Simulation summary

Calculations on a Zn atom (bonded to 3 O and 1 H; to 4 O without the defect; 1.75 Å from the defect) at interstitial H (charge -1; as H on metal; nearest metals Ga at 1.6 Å, Zn at 1.7 Å, In at 2.9 Å, Zn at 3.0 Å and Zn at 3.5 Å) in amorphous InGaZnO4 with DFT-r2SCAN (remark: such values missed their lab check; a learned potential made the glass; usually not the lowest form at this charge; includes a lasting rearrangement of the glass) yield a ⁶⁷Zn NQCC (C_Q) of -24.7 MHz and a quadrupolar asymmetry parameter ηQ of 0.66.
Calculations on a Zn atom (bonded to 4 O; 2.98 Å from the defect) at an O vacancy (charge 0; the missing O was bonded to 4 Zn; nearest metals Zn at 1.5 Å, Zn at 1.5 Å, Zn at 1.8 Å, Ga at 2.9 Å and Zn at 3.0 Å) in non-crystalline Ga-Zn oxide of metal composition Ga:Zn = 1:2 with LAK on r²SCAN geometries (remark: such values missed their lab check; a learned potential made the glass) yield a ⁶⁷Zn NQCC (C_Q) of 23.3 MHz.
Calculations on a Zn atom (bonded to 4 O at 1.92 to 2.03 Å) in amorphous In-Zn oxide (In:Zn = 1:3) (defect-free, quenched sample 1) with DFT-r2SCAN (remark: such values missed their lab check; a learned potential made the glass) yield a ⁶⁷Zn NQCC (C_Q) of -15.0 MHz and a quadrupolar asymmetry parameter ηQ of 0.55.
With DFT-r2SCAN, we obtain for a Zn atom (with a share of the trapped electrons; neighbours O at 1.97, 1.97 and 2.01 Å; nearest metal Zn at 2.51 Å; 5.08 Å from the defect) at an O vacancy holding one H (charge -1; as H on metal; the missing O was bonded to 4 Zn; nearest metals Zn at 1.8 Å, Zn at 1.8 Å, Zn at 2.2 Å, Zn at 2.7 Å and Zn at 3.3 Å) in non-crystalline Ga-Zn oxide of metal composition Ga:Zn = 1:5 (remark: such values missed their lab check; a learned potential made the glass; metals trap two of the electrons, and in HSE06 such forms are almost never as stable as charge +1; the sign means little, as η is near 1) a ⁶⁷Zn NQCC (C_Q) of 9.7 MHz and a quadrupolar asymmetry parameter ηQ of 0.98.
Calculations on a Zn atom (bonded to 4 O; 3.96 Å from the defect) at interstitial H (charge -1; as H on metal; nearest metals Ga at 1.5 Å, In at 2.3 Å, Zn at 2.5 Å, Zn at 2.5 Å and Zn at 3.1 Å) in non-crystalline In–Ga–Zn oxide with [In]:[Ga]:[Zn] = 1:1:4 with LAK on r²SCAN geometries (remark: such values missed their lab check; a learned potential made the glass; usually not the lowest form at this charge; includes a lasting rearrangement of the glass) yield a ⁶⁷Zn NQCC (C_Q) of 16.5 MHz.
With HSE06 on r²SCAN geometries, we obtain for a Zn atom (bonded to 4 O; 2.70 Å from the defect) at interstitial H (charge -1; as a hydroxyl; nearest metals In at 2.4 Å, In at 2.5 Å, Ga at 2.6 Å, Zn at 2.7 Å and Zn at 2.8 Å) in non-crystalline In–Ga–Zn oxide with [In]:[Ga]:[Zn] = 3:1:2 (remark: such values missed their lab check; a learned potential made the glass; metals trap two of the electrons, and in HSE06 such forms are almost never as stable as charge +1; the sign means little, as η is near 1) a ⁶⁷Zn NQCC (C_Q) of -19.9 MHz.
With LAK on r²SCAN geometries, we obtain for a Zn atom (bonded to 5 O; 2.29 Å from the defect) at interstitial H (charge -1; as a hydroxyl; nearest metals Zn at 2.3 Å, Ga at 2.4 Å, In at 2.6 Å, In at 2.6 Å and In at 2.9 Å) in non-crystalline In–Ga–Zn oxide with [In]:[Ga]:[Zn] = 10:1:1 (remark: such values missed their lab check; a learned potential made the glass; it may ionize in a larger cell; metals trap two of the electrons, and in HSE06 such forms are almost never as stable as charge +1; includes a lasting rearrangement of the glass) a ⁶⁷Zn NQCC (C_Q) of -28.7 MHz.
Calculations on a Zn atom (bonded to 5 O; 2.76 Å from the defect) at interstitial H (charge -1; as a hydroxyl; nearest metals In at 2.5 Å, In at 2.6 Å, Zn at 2.6 Å, Zn at 2.8 Å and In at 2.9 Å) in non-crystalline In–Ga–Zn oxide with [In]:[Ga]:[Zn] = 1:1:2 with DFT-r2SCAN (remark: such values missed their lab check; a learned potential made the glass; metals trap two of the electrons, and in HSE06 such forms are almost never as stable as charge +1) yield a ⁶⁷Zn NQCC (C_Q) of 20.2 MHz and a quadrupolar asymmetry parameter ηQ of 0.42.